First-principles data

V5Zn [Cmmm, orthorhombic] by HSE03 -> DOS within ~0.4 eV of EF 0.729 states/eV per atom
Y7ScO4 [C2] by HSE -> DOS within ~0.4 eV of EF 0.419 states/eV per atom, mixing enthalpy with respect to I41/amd Sc2O and I41/amd Y2O 12.88 meV atom⁻¹